Simulation summary

Si(100)-(2×1), with one F on each dimer atom, surface Si atom (bonded to 3 Si, and to Cl of the adsorbate; 1.5 Å below the adsorbate-free surface's top heavy atom) beside reacted SiHCl3 (split into Cl2FHSi (with F from the slab, with no bond to the surface) and Cl (on Si)), coverage 0.85 per nm² / r2SCAN on r2SCAN+rVV10 geometries (remark: other products may be lower) / Si Bader charge (ground state): 0.71 e / atoms-in-molecules (AIM) charge on Si with the core vacancy present and its charge counted: -0.51 e